formula & case & theory & remark & result \\
\hline
an O vacancy with added 2 H near the interface of orthorhombic Hf0.5Zr0.5O2(100) on amorphous Al2O3 & 0.0 Å into the amorphous Al2O3 from interface 1 & HSE06 hybrid DFT & one site in one model; the passivant doesn't stay bonded at the defect; a nearby site is lower; a lower state of another sort isn't counted; its depth differs with its charge; this method missed its lab check & transition level above valence band of orthorhombic Hf0.5Zr0.5O2 (+4/+2) 2.83 eV \\
an O vacancy with 2 Al in place of Hf and Zr beside it near the interface of orthorhombic Hf0.5Zr0.5O2(100) on amorphous SiO2 & 0.3 Å into the orthorhombic Hf0.5Zr0.5O2 from interface 1 & r2SCAN meta-GGA & one site in one model; a metastable level in HSE06; involves a charge at which the stack's own anions bond to each other; the same calculation in HSE06 missed its lab check & transition level above valence band of orthorhombic Hf0.5Zr0.5O2 (+2/+1) 1.00 eV \\